{"formula": "reaction 2 AlH3(N(CH3)3)(g) + MoO2Cl2(g) → Mo(s) + 2 AlCl(g) + N(CH3)3(g) + HCN(g) + 2 CO(g) + 7 H2(g)", "xc": "r2SCAN+rVV10//rev-vdW-DF2", "remark": "this method missed its lab check, putting depositions too far uphill", "ΔE_elec of reaction [eV]": 8.69, "free energy of reaction, ΔG_r, at 200 °C and a partial pressure of 1 bar for each gas [eV]": 1.11, "free energy of reaction, ΔG_r, at 300 °C and a partial pressure of 1 bar for each gas [eV]": -0.22, "free energy of reaction, ΔG_r, at 400 °C and a partial pressure of 1 bar for each gas [eV]": -1.57}